First-principles data

According to r2SCAN+rVV10, a surface Si atom (bonded to 4 Ti and 3 Si, and to Ge of the adsorbate; 0.1 Å below the adsorbate-free surface's top heavy atom; one of 2 alike) beside intact adsorbed GeH4 on clean (001) face of TiSi2 in the C54 structure (coverage 0.64 per nm²) (remark: the thin slab distorts; the surface is metastable, as it has a lower form; partly dissociated, with a bond stretched by over 18%; at best metastable, as a reacted form is lower) has a smallest bonded Si–Ti distance of 2.48 angstrom, a length of the longest silicon–titanium bond of 2.82 angstrom, a min. Si-Si bond distance of 2.53 angstrom, a longest Si–Si bond length of 2.58 angstrom and a surface–adsorbate Si–Ge bond length of 2.68 angstrom.